Calculated properties

Within DFT (PBE), cubic MnFePd6 (Fm-3m) (+3% biaxial strain in the (001) plane, other dimensions held) is found to have a total magnetic moment per atom of 1.12 μ_B/atom.
orthorhombic KMnSO4 (Pnma) was studied in PBE+U, where its total magnetic moment per atom equals 0.00 μ_B/atom.
Within PBE+U, KNb2VO8 (Pmmn) is found to have a total magnetic moment per atom of 0.00 μ_B/atom.
Within PW91, tetragonal CoCu2Al (P4mm) is found to have a total magnetic moment per atom of 0.05 μ_B/atom.